First-principles data

Formula & Symmetry & Case & Theory & Remark & Result \\
\hline
MoSe$_{2}$ & P6$_{3}$/mmc & iron-for-molybdenum substitution, -3% biaxial strain in the (0001) plane, 1/8 doping & PBE+D3(BJ) & doubtful & total spin magnetic moment of the cell 2 μB \\
NaLiTi$_{4}$O$_{8}$ & F$\bar{4}$3m & - & GFN1-xTB (tight binding) & - & V/N 8.6 Å^3/atom \\
MgZn$_{4}$O$_{5}$ & R3m & neutral oxygen vacancy defect (site 1 of 5), pure-element reservoirs, 30-atom supercell & PBEsol & - & E$_{f}$ 3.86 eV \\
In$_{3}$Ga$_{2}$As$_{2}$Sb$_{3}$ & Cm & selenium-for-arsenic substitution (next to 3 Ga and 1 In), 1 in every 6 substituted & PBEsol & - & unit-cell parameter a 14.62 Å; b lattice parameter 4.389 Å; unit-cell edge length c 10.73 Å; average distance from the impurity site to the 4 nearest atoms 2.672 Å; ΔV$_{atom}$/V$_{atom}$ 1.098 % \\
Sb2Se3 & - & sheet & r2SCAN & doubtful: it includes the strain energy of another functional's geometry & ΔH$_{f}$ -0.24 eV per atom \\
LuNi2B2C & I4/mmm & - & PBE & doubtful & density of states within about 0.4 eV of the Fermi energy 0.390 states/eV per atom \\
NbWSi$_{4}$ & Cmmm & neutral niobium-on-tungsten antisite, supercell size: 36 atoms & optB88-vdW & - & density of states within about 0.4 eV of the Fermi energy 0.273 states/eV per atom \\
Y3BiO4SeS & Amm2 & - & TPSS & - & electron band mass 0.95 m₀ \\
LiZn & Fd-3m & (001) surface, 7.4 Å film & LDA & - & average nearest-neighbor distance 2.547 Å; separation of the film's two opposite outermost atomic planes 6.606 Å; separation of the closest pair of atoms 2.463 Å \\
As$_{4}$Se$_{3}$S$_{3}$ & - & nanosheet & r2SCAN & - & calculated VBM–CBM gap 2.27 eV \\
NbW$_{3}$S$_{7}$Se & P3m1 & neutral selenium-on-sulfur antisite (site 2 of 7), pure-element reservoirs, 36-atom supercell & PBE+D3(BJ) & - & E$_{f}$ 0.52 eV \\
Li$_{12}$Cl$_{9}$I$_{2}$Br & C2/m & - & PBE & - & average bond length from Br to its 6 closest atoms 2.723 Å; average bond length from I to its 6 closest atoms 2.866 Å \\
SnSi$_{7}$ & P$\bar{4}$3m & - & PBE & - & Hill shear modulus 53.41 GPa; aggregate Young's modulus Y (VRH) 130.6 GPa; mixing energy relative to Si and Sn in the Fd$\bar{3}$m structure 80.74 meV per atom \\
clinopyroxene MgGeO3 & C2/c & (001) surface, 7.6 Å film & vdW-DF2 & doubtful: it includes the strain energy of another functional's geometry & γ$_{surf}$ 1.38 J m⁻² \\
Al$_{2}$GaF$_{9}$ & P$\bar{3}$m1 & - & PBEsol & - & Debye temperature from elastic wave velocities 662.5 K \\
CdZnS2 & R3m & (11-20) surface, 3.9 Å film & PBEsol & - & IP 6.05 eV \\